Calculated properties

1. free-standing HfO2 slab (parent phase: polar orthorhombic Pca21, orientation: (100), cation layers: 6), polar axis c, 1×2 cell, bare, doped with 1 La for Hf and 1 interstitial H per 51 Å² cell, dopants in the second cation layer: r2SCAN+rVV10 (remark: not checked against measurements; includes a lasting rearrangement of the host; includes a move of the H to the surface; the k-mesh can miss a band edge) ionisation energy (face near the dopants) 6.82 eV, ionisation energy (far face) 7.67 eV, electron affinity (face near the dopants) 2.70 eV, electron affinity (far face) 3.55 eV, calculated band gap (counting any surface states) 4.12 eV
2. amorphous Al2O3 film surface with an areal OH density of 7.2/nm², reaction O-H* + MoO2Cl2 → O-MoO2Cl* + HCl at a full inhibitor layer of acetylacetone (enol) (bound by Hacac + OH* → C5H7O2* + H2O; 3.6 per nm²), less one molecule per cell,, in-plane cell area 1.11 nm²: r2SCAN+rVV10 (remark: one patch of a glass that a learned potential made; the slab has a lower form) reacting H-Cl distance at the transition state 1.66 Å, reacting Mo-O distance at the transition state 1.90 Å, reacting O-H distance at the transition state 1.09 Å, reacting Mo-Cl distance at the transition state 3.19 Å
3. pseudomorphic V overlayer on Rh(100), film thickness of 3 monolayers: r2SCAN+rVV10 work function 3.83 eV, shortest distance from the first layer to substrate Rh 2.56 Å, magnitude of the top layer's Hirshfeld spin moment per atom 1.78 μB, top layer's d-band centre relative to the Fermi level 0.51 eV
4. hydroxylated monoclinic HfO2(-111), with 2.3 terminal OH, 2.3 bridging OH and 2.3 H2O per nm², etch step *Hf + *OH + HF(g) + NH3(g) → *Hf-F + H2O(g) + NH3(g) (HF turning OH into H2O, with NH3 as the proton's relay), 1.31 nm² cell: RPBE//r2SCAN+rVV10 (remark: not checked against measurements; a higher saddle may lie on the way; the product is barely a minimum; the saddle covers only a later part of the step; the saddle covers only part of the step) reverse barrier (from the adsorbed products) 0.04 eV
5. SiGe (F-43m) with 6.25% of the Si atoms replaced by N (1.5×10²¹ cm⁻³), ordered alloy phase, periodic dopants in the neutral charge state, undoped r2SCAN lattice vectors, spin-orbit effects omitted: TASK on r2SCAN geometries (remark: not checked against measurements) calculated mean energy of the impurity band in the gap (above the valence band edge) 0.72 eV, calculated bottom of the impurity band in the gap (above the valence band edge) 0.18 eV, calculated top of the impurity band in the gap (above the valence band edge) 0.91 eV, filling of the impurity band in the gap 50 %, share on N of the impurity band in the gap 14 %, share on N's neighbors of the impurity band in the gap 39 %
6. bcc Mo(321) surface vacancy, extended 144-site supercell, bulk-truncated surface: RPBE (remark: not checked against measurements) formation energy (against the bulk) 0.42 eV
7. gas-phase dissociative electron attachment e⁻ + Mo(tBu)Cl5 → MoCl5 + tBu⁻: ωB97M-V//ωB97X-D3(BJ) (remark: not checked against measurements; the neutral has a lower form) thermochemical threshold energy at 0 K 0.21 eV
8. amorphous TiO2 film surface with an areal OH density of 4.1/nm², reaction O-H* + Ru(EtCp)2 → O-Ru(EtCp)* + EtCpH (Ru(EtCp)2 = bis(ethylcyclopentadienyl)ruthenium) at a full inhibitor layer of acetic acid (bound by AcOH + OH* → C2H3O2* + H2O; 4.1 per nm²), less one molecule per cell,, lateral cell area 1.46 nm², under 10 Pa of gas: transition-state theory on r2SCAN+rVV10 (remark: not checked against measurements; one patch of a glass that a learned potential made; the separated products may be too high; with estimated vibrations) Arrhenius activation energy of desorption of the gaseous product (250 °C) 1.83 eV, log10 of the prefactor of desorption of the gaseous product in s⁻¹ (250 °C) 18.3, log10 of the rate constant of desorption of the gaseous product in s⁻¹ (250 °C) 0.6
9. amorphous In-Ga oxide (In:Ga = 1:5), O atom (of a hydroxyl; neighbours Ga at 1.94 Å (which has 5 O), In at 2.18 Å (5 O); H at 0.965 Å; 0.96 Å from the defect) at interstitial H (charge -1; as a hydroxyl; nearest metals Ga at 2.4 Å, Ga at 2.7 Å, In at 2.7 Å, Ga at 2.9 Å and Ga at 3.6 Å): LAK on r2SCAN geometries (remark: such values missed their lab check; a learned potential made the glass; metals trap two of the electrons, and in HSE06 such forms are almost never as stable as charge +1; includes a lasting rearrangement of the glass) quadrupole coupling C_Q of ¹⁷O -7.10 MHz, field-gradient asymmetry η 0.77
10. gaseous SbCl⁻, doublet, anion of: antimony monochloride: ωB97X-D3(BJ) zero-point energy 0.018 eV, harmonic wavenumber 296 cm-1
11. an O vacancy with added H near the interface of amorphous Al2O3 on bixbyite In2O3(001), 0.1 Å into the amorphous Al2O3 from interface 1: HISS (remark: one site in one model; a nearby site is lower; a lower state of another sort isn't counted; a lower structure may be missing; the passivant doesn't stay bonded at the defect; not checked against measurements) passivation reaction energy (negative if exothermic) exchanging atoms with H2 molecules (Fermi level at mid-gap of bixbyite In2O3) -1.95 eV
12. reaction Ti(N(CH3)2)2(HCl)NCl* → Ti(N(CH3)2)2NCl* + HCl* on N/Ti-terminated TiN(100): optB88-vdW//rev-vdW-DF2 (remark: the same calculation in rev-vdW-DF2 missed its lab check; the barrier may be far too high, as the path may not begin at the reactant's lowest pose; a reactant or product has no intact minimum) activation barrier from the adsorbed reactant 0.80 eV
13. cubic indium oxide, Cu-on-In substitution, 6-fold O-coordinated In site, mean distance 2.18 Å, total magnetic moment 3 μB for q = +1 and 2 μB for q = 0: DD-r2SCAN (remark: the spin is unsure; the host also self-traps holes; from an extrapolated curve; such barriers missed their lab check, and real ones can be far lower) classical capture barrier from the configuration-coordinate curves (hole capture at charge 0) 0.00 eV, Marcus capture barrier (hole capture at charge 0) 0.01 eV
14. Si(110) with H termination away from the reaction site, reaction AsH3(g) → AsH2* + H* (dissociative adsorption; AsH2 goes to the Si atom and H to the Ge atom) at two bonded surface atoms (bare Si and bare Ge), in-plane supercell area 1.25 nm²: transition-state theory on HSE06-D3(BJ)//r2SCAN+rVV10 with a ωB97M-V cluster correction (remark: r2SCAN+rVV10 missed its lab check on barriers) log10 of the rate constant of crossing the barrier in s⁻¹ (from the adsorbed state, 800 °C) 9.1, log10 of the rate constant of crossing the barrier in s⁻¹ (from the adsorbed state, 1000 °C) 9.7
15. gaseous CHClI2, name: chlorodiiodomethane: PBE0-D3(BJ)//ωB97X-D3(BJ) (remark: not checked against measurements) adiabatic ionization energy (the cation is rearranged) 9.00 eV, vertical electron affinity 0.73 eV, adiabatic electron affinity (the anion is in loosely held pieces) 1.61 eV
16. gaseous NiF(dmamp), name: (1-dimethylamino-2-methyl-2-propoxo)fluoronickel: ωB97X-D3(BJ) Hirshfeld charge on the Ni atom 0.39 e, Hirshfeld charge on the F atom -0.38 e, Hirshfeld charge on the 1-dimethylamino-2-methyl-2-propoxo ligand -0.01 e, Hirshfeld spin population on the Ni atom 1.65, Hirshfeld spin population on the F atom 0.08, Hirshfeld spin population on the 1-dimethylamino-2-methyl-2-propoxo ligand 0.27
17. 2H-MoSe2 (space group P63/mmc), Mg on Mo's site: DD-RSH-CAM highest stable charge 0.00 e, lowest stable charge -2 e
18. reaction Al(CH3CH(CH3)O)(N(CH3)2)2* → Al(CH3CH(CH3)O)(N(CH3)2)* + N(CH3)2* on Al-terminated γ-TiAl(110): optB88-vdW//rev-vdW-DF2 (remark: the same calculation in rev-vdW-DF2 missed its lab check) activation barrier from the adsorbed reactant 0.67 eV, energy of the transition state relative to the gas-phase reactant -2.51 eV
19. gas-phase ion-pair formation e⁻ + CoMe(CO) → CoMe⁻ + CO⁺ + e⁻: PBE0-D3(BJ)//ωB97X-D3(BJ) (remark: not checked against measurements; a ground state's spin is unsure) thermochemical threshold energy at 0 K 14.89 eV
20. N on O's site in amorphous In-Ga-Zn oxide (In:Ga:Zn = 4:1:1): DD-PBE0 (remark: a learned potential made the glass; not checked against measurements, and a related check on crystals missed; a single hole may be bound too weakly) standard deviation over sites of the transition level (+1/0) 0.40 eV, standard deviation over sites of the transition level (0/-1) 0.38 eV, standard deviation over sites of the transition level above valence band (+1/0) 0.43 eV, standard deviation over sites of the transition level above valence band (0/-1) 0.35 eV
21. wurtzite gallium nitride, Ga-site vacancy next to a N-site vacancy, charge +1, spin 1/2, about C1 symmetry, nucleus: Ga with 4 N at 1.93 to 1.96 Å, 1.93 Å from the atom with the most spin: r2SCAN on HSE06 geometries quadrupole coupling eQVzz/h of ⁶⁹Ga 13.8 MHz, net spin on the atom (in its Voronoi cell) -0.007 electrons
22. wurtzite-type AlN with erbium substituted on 25% of the cation sites, cell relaxed to zero stress, single Al36Er12N48 SQS, all units switched together via the layered hexagonal phase: PBEsol (remark: the same calculation in r2SCAN+rVV10 missed its lab check; real films switch at far lower fields) intrinsic coercive field from the path's steepest slope (forward) 21.7 MV/cm, intrinsic coercive field from the path's steepest slope (backward) 20.0 MV/cm
23. gas-phase dissociative ionization e⁻ + Ga(tBu)2 → Ga(tBu)⁺ + tBu + 2 e⁻: ωB97M-V//ωB97X-D3(BJ) (remark: not checked against measurements) thermochemical threshold energy at 0 K 7.74 eV
24. the aqueous cleavage of the Si-C bond of SiF3-CH2SiH3 (a cluster model of SiC or SiCO) by HF, 3 further explicit waters, etchant at 1 mol/L, associative path: LC-ωPBE-D3(BJ)/SMD//B3LYP-D4 (remark: this method missed its lab check) Gibbs energy of the reactant complex relative to the separated reactants (25 °C) 31.2 kJ/mol, Gibbs energy of the first transition state relative to the separated reactants (Si-F forms and H transfer, 25 °C) 41.3 kJ/mol, Gibbs energy of the intermediate relative to the separated reactants (adduct, 25 °C) 15.5 kJ/mol, Gibbs energy of the second transition state relative to the separated reactants (Si-O forms, Si-C breaks and 2 H transfers, 25 °C) 141.4 kJ/mol, Gibbs energy of the product complex relative to the separated reactants (25 °C) -60.1 kJ/mol
25. magnesium oxide (MgO) (space group Fm-3m), N-on-O substitution, μi = μi(pure element) for every species: rev-vdW-DF2 with HSE06 band edges (remark: not checked against measurements) formation energy with Fermi level in mid gap 5.33 eV, most stable charge with Fermi level in mid gap -1 e
26. gas-phase dissociative electron attachment e⁻ + AsH2(OiPr) → AsH2 + OiPr⁻: r2SCAN-D4//ωB97X-D3(BJ) (remark: not checked against measurements) thermochemical threshold energy at 0 K 0.97 eV
27. AlF3 adspecies on the Al termination of RuAl(100): detailed balance with unit sticking on rev-vdW-DF2 (remark: this method missed its lab check on binding energies) log10 of the desorption rate constant in s⁻¹ (200 °C) -11.1, log10 of the desorption rate constant in s⁻¹ (300 °C) -6.2, log10 of the desorption rate constant in s⁻¹ (400 °C) -2.8
28. In-site-doped In2O3 (Ia-3) with [Y]/([Y] + [In]) = 3.12% (9.5×10²⁰ cm⁻³), periodically repeated neutral dopants, site with 6 O neighbors and point symmetry 2, r2SCAN lattice constants of the pristine host, no SOC: LAK on r2SCAN geometries (remark: not checked against measurements; another form is close in energy, and other methods may prefer it) dopant scattering potential for electrons (rms matrix element times cell volume, between states 0.62 Å⁻¹ apart and 1.21 eV from the band edge) 49 eV Å³
29. ionizing collision of an electron with a free InHBr2 molecule producing InHBr + Br⁺ + 2e: r2SCAN-D4//ωB97X-D3(BJ) (remark: not checked against measurements) thermochemical threshold energy at 0 K 15.18 eV
30. molybdenum adatom defect on an unsupported 2H-MoS2 monolayer with 4% in-plane biaxial tensile strain: HSE06 (remark: the same atoms are lower as another defect; such sites, shapes and spins missed their lab check) net spin moment (charge +1) 5 μB, net spin moment (charge -1) 1 μB
31. the reaction NH2* + O* → NH* + OH* on Co/Si-terminated CoSi(100): r2SCAN+rVV10//rev-vdW-DF2 (remark: not checked against measurements; the energy of spin polarization is rev-vdW-DF2's; the slab's lower magnetic state isn't used) reaction energy (each species adsorbed separately) 0.42 eV
32. gaseous Zn(CH2tBu)Cl, name: chloro(neopentyl)zinc: binary-encounter-Bethe (BEB) theory on Hartree-Fock orbitals with an ωB97M-V threshold (remark: not checked against measurements) total electron-impact ionization cross section at 70 eV 18.6 Å², total electron-impact ionization cross section at 100 eV 18.3 Å², total electron-impact ionization cross section at 200 eV 14.7 Å², total electron-impact ionization cross section at 500 eV 8.87 Å², total electron-impact ionization cross section at 1000 eV 5.48 Å²